Calculated properties

Compound, System, Theory, Remark, Reaction energy (electronic) [eV], Gibbs free energy of reaction at 200 °C and 1 bar partial pressure of each gas [eV], Gibbs free energy of reaction at 300 °C and 1 bar partial pressure of each gas [eV], Gibbs free energy of reaction at 400 °C and 1 bar partial pressure of each gas [eV]
"gas-to-solid reaction forming one TaSi2(s) from Ta(CH3O)5(g) and 2/3 Si3H8(g), with 5 CO(g) and 61/6 H2(g) as by-products", -, RPBE//rev-vdW-DF2, "this method missed its lab check, putting depositions too far uphill", 8.85, -1.12, -2.79, -4.47
reaction Mo(CH2CHCH2)Cp(CO)2(g) + 1/3 CH3OH(g) → Mo(s) + 8/3 CH2CCH2(g) + 1/3 HCHO(g) + 2 CO(g), -, RPBE//rev-vdW-DF2, "this method missed its lab check, putting depositions too far uphill", 5.00, 1.69, 1.08, 0.47
reaction Ir(CH2CHCH2)3(g) + 3/2 H2(g) → Ir(s) + 9/2 C2H4(g), -, r2SCAN+rVV10//rev-vdW-DF2, "this method missed its lab check, putting depositions too far uphill", -0.05, -1.84, -2.22, -2.59
reaction 8 NiSi2(s) + Ni(PF3)4(g) → 9 NiSi(s) + 4 SiP(s) + 3 SiF4(g), -, RPBE//rev-vdW-DF2, "this method missed its lab check, putting depositions too far uphill", -9.81, -11.02, -11.24, -11.46
reaction Ru(CH2CHCHCH2)(PhEt)(g) + 4 NH3(g) → Ru(s) + PhEt(g) + 4 HCN(g) + 7 H2(g), PhEt: ethylbenzene, r2SCAN+rVV10//rev-vdW-DF2, "this method missed its lab check, putting depositions too far uphill", 8.31, 2.15, 1.20, 0.23
reaction Rh(MeCp)(chd)(g) + 1/2 chd(g) → Rh(s) + 5/2 C6H6(g) + 2 H2(g), "chd: 1,3-cyclohexadiene", optB88-vdW//rev-vdW-DF2, "this method missed its lab check, putting depositions too far uphill", -0.65, -2.89, -3.27, -3.65
the reaction WOCl4(g) + 4 SiH2Cl2(g) → WSi2(s) + SiCl4(g) + SiCl3OH(g) + H2(g) + 5 HCl(g), -, RPBE//rev-vdW-DF2, "this method missed its lab check, putting depositions too far uphill", 0.41, -1.09, -1.39, -1.70
the reaction Sc(Me-amd)Cp2(g) + 5/2 [AlCl3]2(g) + 7 H2(g) → Al3Sc(s) + Al(Me-amd)Cl2(g) + AlCp(g) + CpH(g) + 13 HCl(g), "Me-amd: N,N'-dimethylacetamidinate", r2SCAN+rVV10//rev-vdW-DF2, "this method missed its lab check, putting depositions too far uphill", 18.84, 14.69, 13.84, 13.00
reaction MoF5(g) + 13/8 Si2H6(g) → MoSi2(s) + 5/4 SiF4(g) + 39/8 H2(g), -, rev-vdW-DF2, "this method missed its lab check, putting depositions too far uphill", -7.81, -9.25, -9.52, -9.79
reaction 11/3 TiSi2(s) + Ti(C6H6)2(g) → 22/3 SiC(s) + 14/3 TiC(s) + 6 H2(g), -, optB88-vdW//rev-vdW-DF2, "this method missed its lab check, putting depositions too far uphill", -8.57, -12.06, -12.50, -12.94
reaction 3/4 Ni2Si(s) + SiH3Cl(g) → 3/2 NiSi(s) + 1/4 SiCl4(g) + 3/2 H2(g), -, rev-vdW-DF2, not checked against measurements, -0.48, -0.79, -0.85, -0.90
reaction Ti(CH3CH(CH3)O)4(g) + 3/2 [AlCl3]2(g) + 5/2 H2(g) → Al3Ti(s) + 4 CH3C(CH3)O(g) + 9 HCl(g), -, r2SCAN+rVV10//rev-vdW-DF2, "this method missed its lab check, putting depositions too far uphill", 17.61, 11.02, 9.79, 8.58
reaction Ir(acac)(CO)2(g) + Al(C2H5)3(g) → IrAl(s) + CH3C(O)CHCCH2(g) + 3 C2H4(g) + 2 CO(g) + H2(g) + H2O(g), acac: acetylacetonate, RPBE//rev-vdW-DF2, "this method missed its lab check, putting depositions too far uphill", 3.30, -1.35, -2.20, -3.04
the reaction PtSi(s) + Pt(CH2CHCH2)2(g) → Pt2Si(s) + 7/2 C(s) + 5/2 CH4(g), -, optB88-vdW//rev-vdW-DF2, "this method missed its lab check, putting depositions too far uphill", -4.94, -5.74, -5.89, -6.04
the reaction 4 Ir(acac)3(g) + 5 SiHCl3(g) + 23 H2(g) → Ir4Si5(s) + 12 CH3CHCH2(g) + 12 CH2CO(g) + 15 HCl(g) + 12 H2O(g), acac: acetylacetonate, optB88-vdW//rev-vdW-DF2, "this method missed its lab check, putting depositions too far uphill", 18.53, 0.93, -2.90, -6.62
reaction NiCp(NO)(g) + 3 SiH2I2(g) → NiSi2(s) + SiI2(g) + 2 C2H2(g) + CO(g) + NH3(g) + 4 HI(g), -, RPBE//rev-vdW-DF2, "this method missed its lab check, putting depositions too far uphill", 4.89, 1.17, 0.45, -0.27
reaction Co(CO)3(NO)(g) + 2 SiH3CH3(g) → CoSi2(s) + HCN(g) + 4 CO(g) + 11/2 H2(g), -, optB88-vdW//rev-vdW-DF2, "this method missed its lab check, putting depositions too far uphill", 3.44, -1.76, -2.67, -3.59
reaction 3 Ir(acac)(CO)2(g) + 10 SiH2I2(g) → Ir3Si5(s) + 3 CH3C(O)CHCCH2(g) + 5 SiI4(g) + 3/2 CO2(g) + 9/2 CO(g) + 10 H2(g) + 3/2 H2O(g), acac: acetylacetonate, rev-vdW-DF2, "this method missed its lab check, putting depositions too far uphill", 2.19, -5.82, -7.29, -8.77
reaction 2 IrSi(s) + Si2Cl6(g) → 1/2 Ir4Si5(s) + 3/2 SiCl4(g), -, optB88-vdW//rev-vdW-DF2, not checked against measurements, -0.28, -0.49, -0.53, -0.57
the reaction IrH(PF3)4(g) + SiH2Cl2(g) → IrSi(s) + 4 PF3(g) + 1/2 H2(g) + 2 HCl(g), -, optB88-vdW//rev-vdW-DF2, "this method missed its lab check, putting depositions too far uphill", 2.23, -1.25, -1.91, -2.56
reaction Pt(MeCp)(CH3)3(g) + SiH3CH3(g) → PtSi(s) + cyclo[C(CH2)CHCHCHCH](g) + 2 C2H4(g) + 4 H2(g), -, RPBE//rev-vdW-DF2, "this method missed its lab check, putting depositions too far uphill", 0.93, -2.60, -3.20, -3.80
reaction Rh(CH2CHCH2)3(g) + AlCl3(g) + 3 H2(g) → RhAl(s) + 3 CH3CHCH2(g) + 3 HCl(g), -, rev-vdW-DF2, "this method missed its lab check, putting depositions too far uphill", -1.08, -2.01, -2.25, -2.49
reaction Ti(CH3)2Cp2(g) + Si2H6(g) → TiSi2(s) + 2 CpH(g) + C2H4(g) + 3 H2(g), -, r2SCAN+rVV10//rev-vdW-DF2, "this method missed its lab check, putting depositions too far uphill", 1.24, -1.36, -1.86, -2.35
reaction 3 Al(CH3CH(CH2)CH3)3(g) + 1/3 [CuCl]3(g) → CuAl2(s) + Al(CH3CH(CH2)CH3)2Cl(g) + 7 CH3C(CH2)CH3(g) + 7/2 H2(g), -, RPBE//rev-vdW-DF2, "this method missed its lab check, putting depositions too far uphill", 1.55, -5.18, -6.38, -7.58